When Cmc21 Sr2Nb2O7(010) on F-43m ZnSe(110) is calculated with r2SCAN+rVV10 with HSE06 band edges, the valence-band edge of Sr2Nb2O7 above that of ZnSe is -2.95 eV and the conduction-band edge of Sr2Nb2O7 above that of ZnSe is -1.24 eV.
We ran r2SCAN+rVV10 with HSE06 band edges on MgF2 (101) (P42/mnm)/GeO2 (100) (P42/mnm) and found that its valence-band edge of MgF2 above that of GeO2 is -2.79 eV and its conduction-band edge of MgF2 above that of GeO2 is 3.09 eV.
When CdAs2O6 (10-11) (P-31m)/Rb2S (110) (Fm-3m) is calculated with r2SCAN+rVV10 with HSE06 band edges, the valence-band edge of CdAs2O6 above that of Rb2S is -1.91 eV and the conduction-band edge of CdAs2O6 above that of Rb2S is -0.650 eV.
We ran r2SCAN+rVV10 with HSE06 band edges on MoS2 (0001) (R3m)/ZnTiO3 (0001) (R-3) and found that its valence-band edge of MoS2 above that of ZnTiO3 is 0.932 eV and its conduction-band edge of MoS2 above that of ZnTiO3 is -2.42 eV.
We ran r2SCAN+rVV10 with HSE06 band edges on RbErO2 (10-14) (R-3m)/SiO2 (100) (P41212) (remark: 4f levels left out) and found that its valence-band edge of RbErO2 above that of SiO2 is 3.28 eV and its conduction-band edge of RbErO2 above that of SiO2 is 0.815 eV.
We ran r2SCAN+rVV10 with HSE06 band edges on K2O (111) (Fm-3m)/GaAs (111)B (F-43m), fit 2 and found that its valence-band edge of K2O above that of GaAs is -1.08 eV and its conduction-band edge of K2O above that of GaAs is 0.831 eV.
We ran r2SCAN+rVV10 with HSE06 band edges on WSe2 (0001) (P63/mmc)/AlSb (111)A (F-43m), fit 2 and found that its valence-band edge of WSe2 above that of AlSb is -0.723 eV and its conduction-band edge of WSe2 above that of AlSb is -0.862 eV.
We ran r2SCAN+rVV10 with HSE06 band edges on YNbO4 (22-1) (C2/c)/CaF2 (111) (Fm-3m) and found that its valence-band edge of YNbO4 above that of CaF2 is 1.56 eV and its conduction-band edge of YNbO4 above that of CaF2 is -2.75 eV.
When HfZrO4 (10-2) (P21) [ferroelectric hafnia (210)]/Si2N2O (100) (Cmc21), fit 3 is calculated with r2SCAN+rVV10 with HSE06 band edges, the valence-band edge of HfZrO4 above that of Si2N2O is -0.725 eV and the conduction-band edge of HfZrO4 above that of Si2N2O is -1.66 eV.
When CaO (100) (Fm-3m)/Cu2MgSiSe4 (110) (Pmn21) is calculated with r2SCAN+rVV10 with HSE06 band edges, the valence-band edge of CaO above that of Cu2MgSiSe4 is -1.16 eV and the conduction-band edge of CaO above that of Cu2MgSiSe4 is 2.04 eV.
We ran r2SCAN+rVV10 with HSE06 band edges on GeTe (100) (Fm-3m)/Cu2CdGeTe4 (001) (I-42m) and found that its valence-band edge of GeTe above that of Cu2CdGeTe4 is 0.406 eV and its conduction-band edge of GeTe above that of Cu2CdGeTe4 is 0.163 eV.
We ran r2SCAN+rVV10 with HSE06 band edges on I4/mmm BaO2(001) on Ibam SiS2(010) and found that its valence-band edge of BaO2 above that of SiS2 is 1.30 eV and its conduction-band edge of BaO2 above that of SiS2 is 1.28 eV.
We ran r2SCAN+rVV10 with HSE06 band edges on Sm2O2Te (103) (I4/mmm)/BaSnO3 (110) (Pm-3m) (remark: 4f levels left out) and found that its valence-band edge of Sm2O2Te above that of BaSnO3 is 2.31 eV and its conduction-band edge of Sm2O2Te above that of BaSnO3 is 1.75 eV.
When Rb2O (110) (Fm-3m)/Sb2S3 (100) (Pnma) is calculated with r2SCAN+rVV10 with HSE06 band edges, the valence-band edge of Rb2O above that of Sb2S3 is 0.974 eV and the conduction-band edge of Rb2O above that of Sb2S3 is 1.94 eV.
When SrZrO3 (110) (Pm-3m)/ScNbO4 (110) (P2/c) is calculated with r2SCAN+rVV10 with HSE06 band edges, the valence-band edge of SrZrO3 above that of ScNbO4 is 0.884 eV and the conduction-band edge of SrZrO3 above that of ScNbO4 is 0.597 eV.
When AlInP2 (100) (P-4m2) [zincblende (110)]/MgO (100) (Fm-3m), fit 2 is calculated with r2SCAN+rVV10 with HSE06 band edges, the valence-band edge of AlInP2 above that of MgO is 1.70 eV and the conduction-band edge of AlInP2 above that of MgO is -2.81 eV.
When Cs2HgO2 (101) (I4/mmm)/SrHfO3 (010) (Pnma) is calculated with r2SCAN+rVV10 with HSE06 band edges, the valence-band edge of Cs2HgO2 above that of SrHfO3 is -0.177 eV and the conduction-band edge of Cs2HgO2 above that of SrHfO3 is -2.51 eV.
We ran r2SCAN+rVV10 with HSE06 band edges on GeF2 (011) (P212121)/GaN (110) (F-43m) and found that its valence-band edge of GeF2 above that of GaN is 0.756 eV and its conduction-band edge of GeF2 above that of GaN is 2.89 eV.
We ran r2SCAN+rVV10 with HSE06 band edges on CaNb2O4 (100) (Pbcm)/SrS (100) (Fm-3m) and found that its valence-band edge of CaNb2O4 above that of SrS is 2.42 eV and its conduction-band edge of CaNb2O4 above that of SrS is 1.10 eV.
When RbAu (110) (Pm-3m)/Ge (100) (Fd-3m), fit 3 is calculated with r2SCAN+rVV10 with HSE06 band edges, the valence-band edge of RbAu above that of Ge is -0.217 eV and the conduction-band edge of RbAu above that of Ge is -0.708 eV.
When Si2CN4 (100) (Aea2)/ScNiSb (110) (F-43m) is calculated with r2SCAN+rVV10 with HSE06 band edges, the valence-band edge of Si2CN4 above that of ScNiSb is -2.72 eV and the conduction-band edge of Si2CN4 above that of ScNiSb is 2.68 eV.
When SrGeTeO6 (11-20) (P312)/MoTe2 (0001) (P63/mmc) is calculated with r2SCAN+rVV10 with HSE06 band edges, the valence-band edge of SrGeTeO6 above that of MoTe2 is -2.66 eV and the conduction-band edge of SrGeTeO6 above that of MoTe2 is 1.38 eV.
When BP (110) (F-43m)/Si (110) (Fd-3m), fit 2 is calculated with r2SCAN+rVV10 with HSE06 band edges, the valence-band edge of BP above that of Si is -0.586 eV and the conduction-band edge of BP above that of Si is 0.249 eV.
We ran r2SCAN+rVV10 with HSE06 band edges on InGaO3 (10-12) (P63/mmc)/Ag3PS4 (100) (Pmn21) and found that its valence-band edge of InGaO3 above that of Ag3PS4 is -2.26 eV and its conduction-band edge of InGaO3 above that of Ag3PS4 is -1.26 eV.
When BAs (110) (F-43m)/InP (110) (F-43m) is calculated with r2SCAN+rVV10 with HSE06 band edges, the valence-band edge of BAs above that of InP is 0.861 eV and the conduction-band edge of BAs above that of InP is 1.23 eV.
When Fm-3m MgS(100) on Fd-3m Ge(100) is calculated with r2SCAN+rVV10 with HSE06 band edges, the valence-band edge of MgS above that of Ge is -2.94 eV and the conduction-band edge of MgS above that of Ge is 0.228 eV.
We ran r2SCAN+rVV10 with HSE06 band edges on P-1 HfZrO4(001) [baddeleyite (001)] on Fd-3m Si(110) and found that its valence-band edge of HfZrO4 above that of Si is -3.31 eV and its conduction-band edge of HfZrO4 above that of Si is 0.940 eV.
We ran r2SCAN+rVV10 with HSE06 band edges on CsPbCl3 (110) (Pm-3m)/CuInSe2 (110) (I-42d) and found that its valence-band edge of CsPbCl3 above that of CuInSe2 is -0.784 eV and its conduction-band edge of CsPbCl3 above that of CuInSe2 is 0.0269 eV.
We ran r2SCAN+rVV10 with HSE06 band edges on Cs2Se3 (010) (Cmc21)/CuAlO2 (01-12) (R-3m) and found that its valence-band edge of Cs2Se3 above that of CuAlO2 is -0.115 eV and its conduction-band edge of Cs2Se3 above that of CuAlO2 is -1.97 eV.
When MoSe2 (0001) (P63/mmc)/ZrSe2 (0001) (P-3m1) is calculated with r2SCAN+rVV10 with HSE06 band edges, the valence-band edge of MoSe2 above that of ZrSe2 is 0.429 eV and the conduction-band edge of MoSe2 above that of ZrSe2 is 0.984 eV.
We ran r2SCAN+rVV10 with HSE06 band edges on I4/mmm Sr4As2O(101) on R-3c Al2O3(0001) and found that its valence-band edge of Sr4As2O above that of Al2O3 is 2.91 eV and its conduction-band edge of Sr4As2O above that of Al2O3 is -3.54 eV.
We ran r2SCAN+rVV10 with HSE06 band edges on Ga2AsP (112) (P-4m2) [zincblende (110)]/Sr2PdO3 (001) (Immm) and found that its valence-band edge of Ga2AsP above that of Sr2PdO3 is 0.446 eV and its conduction-band edge of Ga2AsP above that of Sr2PdO3 is 0.176 eV.